Simulation summary

An O atom (bonded to 1 In and 3 Zn at 1.95 to 2.11 Å) in amorphous In-Ga-Zn oxide (In:Ga:Zn = 2:1:3) (defect-free, quenched sample 6) was studied in r²SCAN (remark: such values missed their lab check; a learned potential made the glass; the sign means little, as η is near 1), where its nuclear quadrupole coupling constant C_Q of ¹⁷O equals -2.35 MHz and its electric field gradient asymmetry parameter equals 0.96.
Within LAK on r2SCAN geometries, an O atom (bonded to 2 Ga and 1 Zn; 3.22 Å from the defect) at an O vacancy (charge 0; the missing O was bonded to 1 Ga and 2 Zn; nearest metals Zn at 1.3 Å, Ga at 1.6 Å, Zn at 2.2 Å, Zn at 3.4 Å and Ga at 3.4 Å) in amorphous oxide of Ga and Zn in the atomic ratio 1:2 (remark: such values missed their lab check; a learned potential made the glass) is found to have a nuclear quadrupole coupling constant C_Q of ¹⁷O of 4.47 MHz.
Within LAK on r2SCAN geometries, an O atom (bonded to 3 In; 3.93 Å from the defect) at an O vacancy (charge +2; the missing O was bonded to 4 In; nearest metals In at 2.0 Å, In at 2.5 Å, In at 2.9 Å, In at 3.0 Å and Zn at 3.2 Å) in amorphous oxide of In and Zn in the atomic ratio 5:1 (remark: such values missed their lab check; a learned potential made the glass; includes a lasting rearrangement of the glass) is found to have a nuclear quadrupole coupling constant C_Q of ¹⁷O of 3.54 MHz.
An O atom (bonded to 2 In and 1 Zn; 3.76 Å from the defect) at an O vacancy (charge 0; the missing O was bonded to 3 In and 1 Zn; nearest metals Zn at 1.6 Å, In at 2.1 Å, In at 2.3 Å, In at 2.8 Å and In at 2.9 Å) in amorphous phase of In-Ga-Zn-O with 5:1:6 cation stoichiometry was studied in HSE06 on r2SCAN geometries (remark: such values missed their lab check; a learned potential made the glass), where its nuclear quadrupole coupling constant C_Q of ¹⁷O equals 5.66 MHz.
An O atom (bonded to 4 In at 2.12 to 2.36 Å) in am-In2O3 (defect-free, quenched sample 6) was studied in r²SCAN (remark: such values missed their lab check; a learned potential made the glass), where its nuclear quadrupole coupling constant C_Q of ¹⁷O equals 1.70 MHz and its electric field gradient asymmetry parameter equals 0.57.
An O atom (bonded to 3 Ga at 1.84 to 1.88 Å) (the lower in coupling of 2 such) in amorphous oxide of In and Ga in the atomic ratio 1:5 (defect-free, quenched sample 6) was studied in HSE06 on r2SCAN geometries (remark: such values missed their lab check; a learned potential made the glass), where its nuclear quadrupole coupling constant C_Q of ¹⁷O equals 5.65 MHz.
An O atom (bonded to 2 Ga and 1 Zn; 3.11 Å from the defect) at an O vacancy (charge 0; the missing O was bonded to 1 In, 1 Ga and 1 Zn; nearest metals Ga at 1.5 Å, In at 1.8 Å, Zn at 2.5 Å, Ga at 3.3 Å and Ga at 3.5 Å) in amorphous phase of In-Ga-Zn-O with 1:4:1 cation stoichiometry was studied in r²SCAN (remark: such values missed their lab check; a learned potential made the glass), where its nuclear quadrupole coupling constant C_Q of ¹⁷O equals 5.72 MHz and its electric field gradient asymmetry parameter equals 0.38.
An O atom (bonded to 3 Ga; 2.98 Å from the defect) at interstitial H (charge +1; as a hydroxyl; nearest metals Ga at 2.5 Å, Ga at 2.6 Å, Ga at 2.8 Å, Ga at 2.9 Å and In at 3.1 Å) in amorphous oxide of In and Ga in the atomic ratio 1:2 was studied in LAK on r2SCAN geometries (remark: such values missed their lab check; a learned potential made the glass; includes a lasting rearrangement of the glass), where its nuclear quadrupole coupling constant C_Q of ¹⁷O equals 4.74 MHz.